DFT results

r2SCAN+rVV10 predicts that the band of the bend of OH bonded to Si (mixed with the Si-O stretch of OH bonded to Si; the lower in wavenumber of 2 such; one mode per cell) at the reacting site before the step O-HfCl3* + NH3 → O-HfCl2(NH2)* + HCl (earlier: HfCl4 binds at O-H and loses Cl as HCl) on α-cristobalite SiO2(101) slab bearing 4.9 single silanols (≡Si-OH) per square nanometer of surface (1.6 nm² cell) (remark: not checked against measurements) has an IR band intensity per simulation cell (electric field along the surface normal) of 98 km/mol.
r²SCAN gives interstitial F in 4H-SiC [P63mc] (4H polytype, charge +1) (remark: rough, as an atom is too loosely held to be harmonic) an on-site IFC of F (softest axis) of 1.5 eV/Å², an on-site IFC of F (intermediate axis) of 5.3 eV/Å² and a largest eigenvalue of the on-site force-constant matrix of F of 39.7 eV/Å².
DD-r2SCAN gives a complex of a vacant nitrogen site and carbon incorporated on the nitrogen sublattice (Va_N–C_N) in beta-Si3N4 [P6_3/m] (on the N site with 3 Si neighbours at a mean 1.74 Å and the N site with 3 Si neighbours at a mean 1.74 Å, net spin 1 μB at charge -1 and 0 μB at charge -2, in a metastable form at charge -1) (remark: the pair isn't bound at some charges) a configuration coordinate displacement ΔQ for the -1/-2 transition of 1.98 amu^½ Å and a largest shift in atomic position between the relaxed -1 and -2 charge states of 0.25 angstrom.
HSE06 on r2SCAN+rVV10 geometries gives wz-AlN:Mg,W with 6.25% Mg and 2.08% W as percentages of all cation sites (stress-free, one quasi-random Al44Mg3WN48 cell, lowest unconstrained path found for polarization reversal in 48 formula units) (remark: not checked against measurements) a barrier height for polarization switching of 73.4 meV per formula unit.